DFT results

1. Nb5Te4 (I4/m, #87), (101) slab, 6.8-Å-thick slab: HSE (remark: doubtful: it includes the strain energy of another functional's geometry) surface energy 1.1 J/m^2
2. Ag2Cs3Cl3Br2 (I4/mmm, #139), (100) slab, 7.7-Å-thick slab: HISS (remark: doubtful: it includes the strain energy of another functional's geometry) surface energy 0.1 J/m^2
3. PtCo2Rh (I-4m2, #119), (100) slab, 7.4-Å-thick slab: HSE (remark: doubtful: it includes the strain energy of another functional's geometry) surface energy 1.8 J/m^2
4. η-Ni3Ti, (0001) slab, 14.4-Å-thick slab: MEAM (force field) surface energy 2.1 J/m^2
5. BaIr2Sn2 (I4/mmm), (100) surface, 4.4 Å film: r²SCAN (remark: doubtful: it includes the strain energy of another functional's geometry) surface energy 0.9 J/m^2
6. ZrTi2Ni9 (R-3m), (0001) surface, 12.5 Å film: EAM (force field) surface energy 1.8 J/m^2
7. HfTi2Al2 (P4/mbm), (100) surface, 3.7 Å film: HSE (remark: doubtful: it includes the strain energy of another functional's geometry) surface energy 2.2 J/m^2
8. Sn2Al3CoY3 (P-62m, #189), (10-10) slab, 12.4-Å-thick slab: rMS-RPBEl (remark: doubtful: it includes the strain energy of another functional's geometry) surface energy 1.0 J/m^2
9. Co5Se8 (F-43m, #216), (001) slab, 4.8-Å-thick slab: GGA-PBEsol surface energy 0.4 J/m^2
10. Sn2AuNi (Pmmn, #59), (001) slab, 9.0-Å-thick slab: HSE (remark: doubtful: it includes the strain energy of another functional's geometry) surface energy 0.8 J/m^2
11. ZnTa2Ti2 (Fmmm, #69), (010) slab, 8.7-Å-thick slab: HSE (remark: doubtful: it includes the strain energy of another functional's geometry) surface energy 2.1 J/m^2
12. CaBaSb (P4/nmm, #129), (100) slab, 9.9-Å-thick slab: LDA (remark: doubtful: it includes the strain energy of another functional's geometry) surface energy 0.6 J/m^2
13. CuRh (I41/amd, #141), (001) slab, 11.1-Å-thick slab: r²SCAN surface energy 2.3 J/m^2
14. BeNaP (P63/mmc, #194), (11-20) slab, 3.7-Å-thick slab: r²SCAN surface energy 0.9 J/m^2
15. Zn5Cu4Rh (P4/mmm, #123), (110) slab, 6.3-Å-thick slab: HSE (remark: doubtful: it includes the strain energy of another functional's geometry) surface energy 1.3 J/m^2
16. VHf2N3 (P-3m1, #164), (10-10) slab, 5.4-Å-thick slab: SevenNet-l3i5 (machine-learned potential) surface energy 2.1 J/m^2
17. IrPt3Ni3 (R-3), (0001) surface, 8.6 Å film: GGA-PBEsol surface energy 2.0 J/m^2
18. TiTa (Cmmm), (100) surface, 9.3 Å film: optPBE-vdW (remark: doubtful: it includes the strain energy of another functional's geometry) surface energy 2.1 J/m^2
19. SnMg7 (I4/mmm, #139), (100) slab, 11.2-Å-thick slab: vdW-DF-cx (remark: doubtful: it includes the strain energy of another functional's geometry) surface energy 0.8 J/m^2
20. Sn2Pd4Ca3 (C2/m, #12), (010) slab, 9.0-Å-thick slab: HISS (remark: doubtful: it includes the strain energy of another functional's geometry) surface energy 1.0 J/m^2
21. Y5Ir2 (C2/c), (001) surface, 10.6 Å film: r²SCAN surface energy 1.3 J/m^2
22. Ag3Zn3Al (P63/m), (0001) surface, 11.1 Å film: r2SCAN+SOC (remark: doubtful: it includes the strain energy of another functional's geometry) surface energy 0.9 J/m^2
23. TlHgYMg (F-43m, #216), (110) slab, 10.2-Å-thick slab: HISS+SOC (remark: doubtful: it includes the strain energy of another functional's geometry) surface energy 0.8 J/m^2
24. B19 VPt (Pmma), (001) surface, 9.5 Å film: BEEF-vdW (remark: doubtful: it includes the strain energy of another functional's geometry) surface energy 2.0 J/m^2